Simulation summary

trigonal CaInSiH in P3m1 was studied in PET-MAD-S 1.6 (machine-learned potential), where its volume equals 19.9 Å³ per atom.
tetragonal potassium lithium scandium iodide K₂LiScI₆ in I4/m was studied in PBEsol, where its volume equals 36.4 Å³ per atom.